crystal & space group & method & result \\
\hline
N3Sr2W & No. 15 & r2SCAN meta-GGA & theoretical bandgap energy 0.00 eV \\
BaFePu2N4 & Cmcm & r2SCAN meta-GGA & magnetic moment 0.50 μ_B/atom \\
DyF6KRb2 & No. 14 & r2SCAN meta-GGA & closest Dy–F contact distance 2.17 angstrom; closest K–F contact distance 2.59 angstrom; closest Rb–F contact distance 2.80 angstrom \\
Ag2Cl4CsTl & No. 23 & r2SCAN+rVV10 & formation energy from the elements -1.18 eV per atom \\
Y4AlSi3 & Pmm2 & r2SCAN meta-GGA & shear modulus of elasticity 63.0 GPa; Young's modulus of elasticity 152 GPa; Poisson coefficient 0.21; density 4.29 g/cm3; bulk modulus (K) 85.8 GPa; universal elastic anisotropy index 0.36 \\
Ac2Br2Pb & No. 166 & r2SCAN+rVV10 & theoretical SOC-corrected minimum direct gap 0.59 eV \\
AsBrO4Th & No. 12 & r2SCAN meta-GGA & me* (DOS) 3.7 m_e; Nc at 300 K 1.8e+20 cm^-3; energy of the next conduction band above the lowest one 0.47 eV; hole effective mass 1.1 m_e; hole DOS effective mass 8.0 m_e; Nv at 300 K 5.7e+20 cm^-3 \\
Ag2Cl2F4Ir & No. 2 & r2SCAN shifted to the HSE06 gap & refractive index at 589 nm in a direction 27° from the a axis 1.82; n(589 nm) at 39° from the b axis 1.98; 589 nm refractive index for polarization 57° off the c-axis 2.04 \\
F7Rb2Zn2 & No. 65 & r2SCAN meta-GGA & density of states at the Fermi level 0.11 per eV per atom \\
K4P2S6 & No. 14 & r2SCAN+rVV10 & formation energy from the elements -1.12 eV per atom \\
Ni2PtCu2Zn2 & C2/m & r2SCAN meta-GGA & Ni 3d partial density of states at the Fermi level per eV per Ni atom 1.03; Pt 5d partial density of states at the Fermi level per eV per Pt atom 0.60; Cu 3d partial density of states at the Fermi level per eV per Cu atom 0.11; Zn 3d partial density of states at the Fermi level per eV per Zn atom 0.011 \\
Br2O11Te4Zr2 & No. 2 & r2SCAN+rVV10 & average electron effective mass 1.90 m_e \\